DFT results

Formula & Case & Theory & Remark & log k upper limit (base 10, k in s⁻¹) at 300 °C and 100 Pa N$_2$ \\
\hline
gas-phase reaction Al(EtCp)Cl2 → Al(cyclo[C(CH2)CHCHCHCH])Cl2 + CH3 & - & a collision-limit estimate on ωB97M(2)//PBE0-D3(BJ) with Lindemann falloff & not checked against measurements & -12.2 \\
gas-phase reaction Al(iPr-amd)Cl2 → AlCl2 + iPr-amd & iPr-amd: N,N'-diisopropylacetamidinate & a collision-limit estimate on ωB97M(2)//PBE0-D3(BJ) with Lindemann falloff & not checked against measurements & -28.0 \\
gas-phase reaction CH2NCCH → CH2N + CHC & - & a collision-limit estimate on CCSD(T)//PBE0-D3(BJ) with Lindemann falloff & not checked against measurements & -22.1 \\